RS-DDH run on 3R-InCuO2 finished: calculated energy gap = 2.03 eV
LC-ωPBE run on Tl2SBr5Cl in #107 finished: calculated energy gap = 6.50 eV
r²SCAN run on hexagonal-diamond germanium in #194, uniaxially strained by +2% along [1-100], zero transverse strain finished: calculated energy gap = 0.00 eV
HSE run on Cs2CrF5 in #123 finished: calculated energy gap = 4.98 eV
HSE run on La2NbAsO8 in #119, biaxially strained by +2% in the (100) plane finished: calculated energy gap = 5.87 eV
HISS run on HgZn2SeTe2 in #44, uniaxial [010] strain of +0.5% finished: calculated energy gap = 1.43 eV
MVS run on Sr2HfSe4 in #139 finished: calculated energy gap = 0.81 eV
HISS run on Sn5PbAs6 in Cm, on the lattice of Sn5GeAs6 finished: calculated energy gap = 0.44 eV